First-principles data

| crystal | space group | case | theory | remark | result |
|---|---|---|---|---|---|
| amorphous InGaZnO4 (a-InGaZnO4) | - | Ga atom (bonded to 4 O; 2.72 Å from the defect) at an O vacancy (charge +2; the missing O was bonded to 1 In and 2 Zn; nearest metals Zn at 2.0 Å, In at 2.2 Å, Zn at 2.4 Å, Ga at 2.7 Å and Ga at 2.7 Å) | HSE06 on r2SCAN geometries | such values missed their lab check; a learned potential made the glass; the sign means little, as η is near 1 | nuclear quadrupole coupling constant C_Q of ⁷¹Ga 15.5 MHz |
| P21/c-phase ZrO2 with an uncompensated oxygen-vacancy concentration of 3.12% of oxygen sites | - | clamping: polar-phase (111) plane at 0% biaxial strain, orientation: lowest in energy for this phase, cell: Zr32O62 | HSE06 on r2SCAN+rVV10 geometries | not checked against measurements; the monoclinic phase is strongly distorted | calculated energy band gap (counting any defect levels) 1.79 eV |
| one HF molecule on free-standing monolayer 1H-MoS2 with two S vacancies, one in each face and as close as they can be | - | - | HSE06-D3(BJ) on r2SCAN+rVV10 geometries | r2SCAN+rVV10 missed its lab check on the few such cases measured; one such state, which may not be the lowest | energy of the dissociatively chemisorbed state relative to the isolated molecule and sheet -1.58 eV |
| SiCl4 adsorbed on the Ni(111) surface | - | - | rev-vdW-DF2 | - | length of the longest Cl-Si bond within the adsorbed species 2.04 angstrom |
| TiCl4 adsorbed on Al-terminated γ-TiAl(110) precovered with 6.6 C2H5 per nm² | - | simulation cell of 1.37 nm² in the surface plane | optB88-vdW//rev-vdW-DF2 | the same calculation in rev-vdW-DF2 missed its lab check on clean surfaces; the surface itself rearranges; the program warned about an electronic state; an adsorbed state may be short-lived; may include a further rebuilding of the surface | energy of adsorption (negative = exothermic) -0.74 eV |
| Ta4N3 | I4/mmm | - | r2SCAN+rVV10 on rescaled r2SCAN geometries | - | E_f -1.10 eV/atom |
| amorphous indium zinc oxide with an atomic In:Zn ratio of 1:2 | - | O atom (bonded to 2 In and 2 Zn; 2.83 Å from the defect) at interstitial H (charge +1; as a hydroxyl; nearest metals Zn at 2.3 Å, Zn at 2.5 Å, In at 2.7 Å, In at 2.7 Å and In at 2.7 Å) | DFT (r2SCAN) | such values missed their lab check; a learned potential made the glass | ¹⁷O NMR quadrupolar coupling parameter C_Q -3.98 MHz; EFG asymmetry parameter η 0.34 |
| amorphous In2O3 (a-In2O3) | - | H atom (neighbours In at 1.90 Å (which has 5 O), In at 1.92 Å (5 O), In at 2.37 Å (5 O); nearest O at 2.60 and 2.72 Å) at an O vacancy holding one H (charge +1; as H on metal; the missing O was bonded to 4 In; nearest metals In at 2.0 Å, In at 2.1 Å, In at 2.2 Å, In at 2.9 Å and In at 3.5 Å) | LAK on r2SCAN geometries | such values missed their lab check, which had only other elements; a learned potential made the glass | C_Q(²H) 0.061 MHz; EFG asymmetry parameter η 0.37 |